DFT results

Within Boltzmann equation in r2SCAN+U+rVV10, with V's mass set to 24.3, monoclinic Ca2VCl6 (space group C2/m) (temperature: 300, mass of: V, mass: 24.3) is found to have a lattice thermal conductivity anisotropy ratio κ_max/κ_min at room temperature (BTE, r2SCAN+U, one element's mass changed) of 7.05, a mean relative phonon linewidth at room temperature (BTE, r2SCAN+U, one element's mass changed) of 2.60 %, a κC/(κP + κC) at room temperature (phonon BTE, r2SCAN+U, mass substitution on one element) of 4.00 %, a relative contribution of four-phonon processes to the scattering of heat-carrying modes at room temperature, from the r²SCAN+U Boltzmann transport equation with the atomic mass of one element modified of 16.0 % and a mean free path Λ50 at which the normalised cumulative κ_lat reaches 0.5 (r²SCAN+U BTE, one element's mass modified, T = 300 K) of 15.1 nm.